WNbAs2P2 [Cm] | PBEsol+DMFT | max. long-lived d moment (PM state): 0.080 μ_B | max. d-shell μ_inst: 1.710 μ_B | quasiparticle mass renormalisation: 1.038
In2GaP3 [R3] | HSE06 | calculated bandgap energy: 1.49 eV
Ag2BaSrSb2 [P-4m2] | LDA | volume per atom: 30.7 Å3/atom
NaK3Br4 [Cmmm] | AM05 (remark: doubtful: it includes the strain energy of another functional's geometry) | E_f: -1.71 eV per atom
Zr3Ti3Te4 [Amm2] | rVV10 | volume per atom: 24.6 Å3/atom
In3Ga2P2Sb3 [C2], -1.6% biaxial strain in the (010) plane | r²SCAN+D3(BJ) | calculated bandgap energy: 0.66 eV
2H-AgAlO2 | LDA | effective mass of electrons: 0.52 m_e
KBaAs [F-43m] | PBEsol (remark: without LO-TO splitting) | maximum zone-center phonon frequency (no LO-TO splitting): 131 1/cm
TiTaSb [I4/mmm] | rev-vdW-DF2 | volume per atom: 19.7 Å3/atom
Rb2SCl6 [Fm-3m] | PBEsol | effective mass of electrons: 0.53 m_e
FrCuS [Cmcm] | HSE06 | calculated bandgap energy: 2.60 eV
Sr2ScLaIr [P4/mmm] | HSE06 | electronic DOS in a window of about ±0.2 eV centered on the Fermi energy: 0.867 states/eV per atom | Hill shear modulus: 17.97 GPa | aggregate Young's modulus Y (VRH): 46.32 GPa | elastic constant C11: 64.10 GPa | elastic constant C12: 12.14 GPa | elastic constant C13: 21.79 GPa